According to PBEsol on HSE06 geometries, a W-on-Hf substitution paired with an Al-on-Hf substitution in monoclinic hafnia (P21/c) (charge -2, spin 3/2, about C1 symmetry, nucleus: Hf with 7 O at 1.99 to 2.29 Å, 3.83 Å from the atom with the most spin) has a ∫(ρ↑ − ρ↓) dV over the atom's Voronoi cell of 0.043 electrons.
At the HSE06 on r2SCAN geometries level, an O atom (neighbours Ga at 1.86 Å (which has 4 O), Zn at 2.07 Å (4 O), Zn at 2.19 Å (4 O), In at 2.20 Å (5 O); 2.89 Å from the defect) at an O vacancy (charge 0; the missing O was bonded to 1 In, 1 Ga and 2 Zn; nearest metals Zn at 1.8 Å, In at 1.9 Å, Zn at 1.9 Å, Ga at 2.5 Å and Zn at 3.4 Å) in amorphous oxide with a metal composition of In:Ga:Zn = 1:1:2 (remark: such values missed their lab check; a learned potential made the glass) shows a NQCC C_Q for ¹⁷O of -2.74 MHz and a η_Q of 0.57.
At the r2SCAN-D4/SMD//B3LYP-D4 level, the aqueous cleavage of the Si-N bond of SiCl(OH)2-NHSiH3 (a cluster model of nitride with leftover Cl) by H3PO4 with H3O⁺ (3 further explicit waters, etchant at 1 mol/L, its parts already together, associative path) (remark: this method missed its lab check) shows a Gibbs energy change ΔG for forming the prereaction complex from the separated reactants at 25 °C of 23.8 kJ mol⁻¹, a ΔG‡(TS1) vs. separated reactants (Si–O formation, 25 °C) of 37.9 kJ mol⁻¹, a free energy ΔG of the reaction intermediate referenced to infinitely separated reactants (adduct, 25 °C) of 4.5 kJ mol⁻¹, a Gibbs energy at 25 °C of the second transition state, where the silicon–nitrogen bond breaks, referenced to infinitely separated reactants of 26.8 kJ mol⁻¹ and a ΔG(separated reactants → product complex) at 25 °C of -36.0 kJ mol⁻¹.
According to HSE06 on r2SCAN+rVV10 geometries, zinc blende AlN with P on 8.33% of the anion sites (stress-free, Al48P4N44 cell) (remark: not checked against measurements) has a ΔE_VBM with respect to the wurtzite phase (aligned at anion sites) of 0.63 eV and a conduction band minimum relative to that of the wurtzite phase, anion-aligned of -1.49 eV.
According to B3LYP-D4/C-PCM, the aqueous cleavage of the Si-Cl bond of Si(SiH3)3-Cl (a cluster model of silicon after a halogen's etch) by HO2⁻ (keeping its O-O bond) (1 M etchant, 3 more waters treated explicitly, associative channel) (remark: this method missed its lab check; rough, as its top isn't a saddle) has a G(top) − G(bottom) at 25 °C for the two points that set the ωB97M-V barrier of 25.2 kJ mol⁻¹.
According to r²SCAN, Cr at the Σ3 (112)[1-10] symmetric tilt grain boundary in fcc Cu (one solute atom per 0.63 nm²) (remark: only its sign was checked against measurements) has a change in Griffith work of interfacial separation per solute atom (Rice-Wang, negative if embrittling), solute kept at the site where cleavage finds it of 0.09 eV and a ΔW_sep (solute at its as-cleaved surface site) of 0.02 J/m².
According to optB88-vdW//rev-vdW-DF2, the reaction Hf(N(CH3)2)(NH2)* → Hf(NH2)* + N(CH3)2* on Hf/N-terminated HfN(100) (remark: the same calculation in rev-vdW-DF2 missed its lab check) has an energy barrier for the surface reaction from the adsorbed initial state of 1.72 eV.
According to rev-vdW-DF2, the band of the symmetric Rh-C stretch of CH bonded to two C and Rh (mixed with the skeletal bend at CH bonded to two C and Rh; 2 modes per cell) at the reacting site before the step C5H5* + H* → CpH (earlier: CpH dissociates at a bond to H) on clean Rh(111) surface (slab model with a cell area of 1.0 nm²) (remark: such values missed their lab check in r2SCAN+rVV10) has a mean harmonic wavenumber weighted by IR intensity of 349 cm-1.
According to DD-RSH-CAM, interstitial Au in Ge4Se3S (P-1) (an ordered alloy) (remark: a lower state may be missing; a further charge may be stable; this method missed its lab check) has a max. stable charge state q of 1 e and a lowest thermodynamically stable charge state of 0.00 e.
According to rev-vdW-DF2, the fragmentation of adsorbed CH2NCH into CH2 and HCN adspecies on Al-terminated Ni2Al3(10-11) (remark: not checked against measurements) has a ΔE_rxn (species adsorbed separately) of -0.80 eV.
At the HSE06 ΔSCF on r2SCAN+rVV10 geometries level, a C atom (in CH3O3S; bonded to 3 H and S) of reacted MeSO3H (split into CH3O3S (on Ti) and H (on O)) on (001)-oriented anatase TiO2 after surface hydroxylation (4.7 × 10¹⁴ terminal OH groups/cm²) (coverage = 0.78/nm2) (remark: not checked against measurements; the real surface's full reconstruction is left out; other products may be lower) shows an E_B(C 1s) − E_B(C 1s, C bonded to 3 H and S in gas-phase MeSO3H) of -0.46 eV.
According to r2SCAN-D4//rev-vdW-DF2, solid V(C11H21Si2)2 (C11H21Si2 has SMILES C[Si](C)(C)c1cc[c-]([Si](C)(C)C)c1) (molecular crystal, space group C2/c, 2 formula units per primitive cell) (remark: the same calculation in rev-vdW-DF2 missed its lab check on differences between like compounds; melting and decomposition are ignored; this method overstates metal-organics' vapor pressures, on average over tenfold) has a decimal logarithm of the saturated vapour pressure in Pa at 25 °C of -1.2, a decimal logarithm of the saturated vapour pressure in Pa at 100 °C of 2.7, a decimal logarithm of the saturated vapour pressure in Pa at 150 °C of 4.5, a decimal logarithm of the saturated vapour pressure in Pa at 200 °C of 6.0 and a sublimation temperature at 1 Torr vapor pressure of 360 K.